Mo3CrN4 (P-6m2, No. 187), (11-20) face, 5.6 Å thick layer | PET-OMat-S (machine-learned potential) | surface energy 1.94 J/m2
InGa4 (P4/nbm, No. 125), (100) face, 5.7 Å thick layer | GGA-PBEsol | surface energy 0.70 J/m2
InAl4As4Sb (Imm2), (010) surface, 4.1 Å film | LDA | surface energy 0.67 J/m2
GeSiO4 (Cmmm), (100) surface, 9.1 Å film | GGA-PBEsol | surface energy 1.39 J/m2
Mg2CdZnO4 (R3m, No. 160), (11-20) face, 7.8 Å thick layer | PBE+D3(BJ) (remark: doubtful: it includes the strain energy of another functional's geometry) | surface energy 2.27 J/m2
Hf2Ta3C5 (Immm), (010) surface, 6.8 Å film | PET-MAD-S 1.6 (machine-learned potential) | surface energy 1.74 J/m2
Ta2VC3 (Immm, No. 71), (001) face, 9.2 Å thick layer | GGA-PBEsol | surface energy 3.82 J/m2
tetrataenite (NiFe), (101) face, 12.3 Å thick layer | GGA-PBEsol (remark: doubtful: it includes the strain energy of another functional's geometry) | surface energy 2.51 J/m2
Hf2CN (R-3m), (11-20) surface, 4.8 Å film | PET-OMat-S (machine-learned potential) | surface energy 3.20 J/m2
SnGeO4 (P21/c), (010) surface, 9.4 Å film | r²SCAN (remark: doubtful: it includes the strain energy of another functional's geometry) | surface energy 1.32 J/m2
CaFCl (P6_3/mmc, No. 194), (11-20) face, 5.9 Å thick layer | GGA-PBE | surface energy 0.51 J/m2
δ-titanium hydride, (110) face, 10.9 Å thick layer | GGA-PBEsol (remark: doubtful: it includes the strain energy of another functional's geometry) | surface energy 1.88 J/m2
LiF (lithium fluoride) (Fm-3m, No. 225), (001) face, 22.0 Å thick layer | GGA-PBE (remark: doubtful: it includes the strain energy of another functional's geometry) | surface energy 0.25 J/m2 [lab value: LiF (Fm-3m): surface energy = 0.34 J/m² (single crystal, solid-vapour)]
GaSb (Pa-3), (001) surface, 7.5 Å film | LDA (remark: doubtful: it includes the strain energy of another functional's geometry) | surface energy 0.50 J/m2
Si2CGe (Cm, No. 8), (010) face, 8.6 Å thick layer | LDA (remark: doubtful: it includes the strain energy of another functional's geometry) | surface energy 1.28 J/m2
Cu3Au-type PtCu3, (111) face, 6.5 Å thick layer | PET-MAD-S 1.6 (machine-learned potential) | surface energy 1.71 J/m2
MgZnO2 (Cm, No. 8), (010) face, 6.5 Å thick layer | SevenNet-0 (machine-learned potential) | surface energy 1.12 J/m2
ZrTiO4 (zirconium titanate) (P2/c, No. 13), (001) face, 10.2 Å thick layer | rigid-ion Morse (force field) | surface energy 1.44 J/m2
TiPtSi2 (Pmn2_1, No. 31), (100) face, 5.4 Å thick layer | PET-OMAD-S (machine-learned potential) | surface energy 1.74 J/m2
TaNbAsP (Imm2, No. 44), (010) face, 3.4 Å thick layer | r²SCAN (remark: doubtful: it includes the strain energy of another functional's geometry) | surface energy 1.89 J/m2
FeB-type hafnium monosilicide (Pnma, No. 62), (100) face, 6.9 Å thick layer | MACE-MPA-0 (machine-learned potential) | surface energy 2.26 J/m2
TaV (P2_1/m, No. 11), (100) face, 5.5 Å thick layer | RPBE (remark: doubtful: it includes the strain energy of another functional's geometry) | surface energy 2.66 J/m2
VSiC2 (R3m, No. 160), (11-20) face, 9.2 Å thick layer | GGA-PBEsol | surface energy 2.32 J/m2
CsCl-type AgCd, (110) face, 7.0 Å thick layer | GGA-PBEsol | surface energy 0.86 J/m2